Computed values

Interstitial H (charge 0; as H on metal; nearest metals Zn at 1.7 Å, Ga at 2.2 Å, Ga at 2.7 Å, In at 2.9 Å and Zn at 3.2 Å) in amorphous InGaZnO4 (cooled at 3 K/ps) was studied in HSE06 on r2SCAN geometries (remark: not checked against measurements; a learned potential made the glass; this form is never the stable one in HSE06), where its overall ESR hyperfine broadening from In, Ga and H nuclei (standard deviation σ) equals 16.7 mT, its overall ESR hyperfine broadening from In, Ga and H nuclei (standard deviation σ, single dominant nucleus excluded) equals 6.4 mT and its spin PR (fraction of the ~170-atom supercell) equals 0.032. An O vacancy holding one H (charge 0; as H on metal; the missing O was bonded to 1 Ga and 3 Zn; nearest metals Zn at 1.4 Å, Ga at 1.8 Å, Ga at 3.2 Å, Zn at 3.4 Å and Ga at 3.6 Å) in amorphous indium gallium zinc oxide with an atomic ratio of In:Ga:Zn = 1:3:2 was studied in LAK on r2SCAN geometries (remark: not checked against measurements; a learned potential made the glass; this form is never the stable one in HSE06), where its overall ESR hyperfine broadening from In, Ga and H nuclei (standard deviation σ) equals 63.6 mT, its overall ESR hyperfine broadening from In, Ga and H nuclei (standard deviation σ, single dominant nucleus excluded) equals 3.8 mT and its spin PR (fraction of the ~170-atom supercell) equals 0.039. An O vacancy holding two H (charge +1; as two H on metals; the missing O was bonded to 1 In and 3 Zn; nearest metals Zn at 1.9 Å, Zn at 2.1 Å, Zn at 2.2 Å, In at 2.4 Å and Zn at 3.0 Å) in amorphous InZnO_x (In/Zn = 1/3) was studied in LAK on r2SCAN geometries (remark: not checked against measurements; a learned potential made the glass; the structure isn't a minimum in HSE06; this form is never the stable one in HSE06), where its overall ESR hyperfine broadening from In, Ga and H nuclei (standard deviation σ) equals 9.5 mT, its overall ESR hyperfine broadening from In, Ga and H nuclei (standard deviation σ, single dominant nucleus excluded) equals 5.2 mT and its spin PR (fraction of the ~150-atom supercell) equals 0.112. Within r2SCAN, an O vacancy (charge +1; the missing O was bonded to 3 Ga; nearest metals Ga at 1.8 Å, Ga at 1.8 Å, Ga at 2.8 Å, Ga at 3.1 Å and Ga at 3.6 Å) in amorphous Ga2O3 (remark: not checked against measurements; a learned potential made the glass; this form is never the stable one in HSE06) is found to have an overall ESR hyperfine broadening from In, Ga and H nuclei (standard deviation σ) of 81.7 mT, an overall ESR hyperfine broadening from In, Ga and H nuclei (standard deviation σ, single dominant nucleus excluded) of 34.6 mT and a spin PR (fraction of the ~180-atom supercell) of 0.037. An O vacancy (charge +1; the missing O was bonded to 4 In; nearest metals In at 2.2 Å, In at 2.2 Å, In at 2.3 Å, In at 2.3 Å and In at 3.4 Å) in amorphous indium gallium zinc oxide with an atomic ratio of In:Ga:Zn = 10:1:1 was studied in r2SCAN (remark: not checked against measurements; a learned potential made the glass; it may ionize in a larger cell; this form is never the stable one in HSE06), where its overall ESR hyperfine broadening from In, Ga and H nuclei (standard deviation σ) equals 162.5 mT, its overall ESR hyperfine broadening from In, Ga and H nuclei (standard deviation σ, single dominant nucleus excluded) equals 61.4 mT and its spin PR (fraction of the ~180-atom supercell) equals 0.113. Interstitial H (charge 0; as H on metal; nearest metals Zn at 1.7 Å, Zn at 1.8 Å, Zn at 2.5 Å, Zn at 3.1 Å and In at 3.3 Å) in amorphous InZnO_x (In/Zn = 1/2) was studied in LAK on r2SCAN geometries (remark: not checked against measurements; a learned potential made the glass; the structure isn't a minimum in HSE06; this form is never the stable one in HSE06), where its overall ESR hyperfine broadening from In, Ga and H nuclei (standard deviation σ) equals 10.7 mT, its overall ESR hyperfine broadening from In, Ga and H nuclei (standard deviation σ, single dominant nucleus excluded) equals 8.8 mT and its spin PR (fraction of the ~160-atom supercell) equals 0.102. Within r2SCAN, interstitial H (charge 0; as H on metal; nearest metals Zn at 1.8 Å, Zn at 1.8 Å, Zn at 1.8 Å, In at 2.9 Å and Zn at 3.3 Å) in amorphous In-Ga-Zn oxide (In:Ga:Zn = 5:1:6) (remark: not checked against measurements; a learned potential made the glass; the structure isn't a minimum in HSE06; this form is never the stable one in HSE06) is found to have an overall ESR hyperfine broadening from In, Ga and H nuclei (standard deviation σ) of 10.9 mT, an overall ESR hyperfine broadening from In, Ga and H nuclei (standard deviation σ, single dominant nucleus excluded) of 7.9 mT and a spin PR (fraction of the ~160-atom supercell) of 0.084. Within HSE06 on r2SCAN geometries, an O vacancy holding one H (charge 0; as H on metal; the missing O was bonded to 2 Ga and 1 Zn; nearest metals Ga at 1.8 Å, Zn at 2.0 Å, Ga at 2.4 Å, Zn at 2.5 Å and Zn at 3.1 Å) in amorphous indium gallium zinc oxide with an atomic ratio of In:Ga:Zn = 1:3:6 (remark: not checked against measurements; a learned potential made the glass; it may ionize in a larger cell; this form is never the stable one in HSE06) is found to have an overall ESR hyperfine broadening from In, Ga and H nuclei (standard deviation σ) of 45.4 mT, an overall ESR hyperfine broadening from In, Ga and H nuclei (standard deviation σ, single dominant nucleus excluded) of 2.9 mT and a spin PR (fraction of the ~150-atom supercell) of 0.048.